First-principles data

Crystal, Theory, Remark, Length of the W-Cl bond to the dissociating ligand before dissociation [Å], Total Wiberg-Mayer bond order to the dissociating ligand, "Relaxed force constant of the cleaved bond, before cleavage [N/m]", Atoms-in-molecules (AIM) charge on the leaving ligand in the reactant [e], Vertical electronic dissociation energy (unrelaxed fragments) [kJ mol⁻¹]
the gas-phase reaction WF4Cl2 → WF4Cl + Cl, PBE0-D3(BJ), -, 2.269, 0.94, 265, -0.43, 390
gas-phase reaction W(NtBu)2Cl2 → W(NtBu)2Cl + Cl, PBE0-D3(BJ), -, 2.282, 0.81, 261, -0.57, 473
the gas-phase reaction WCl5 → WCl4 + Cl, PBE0-D3(BJ), spin-orbit coupling is treated only roughly, 2.300, 0.88, 226, -0.50, 332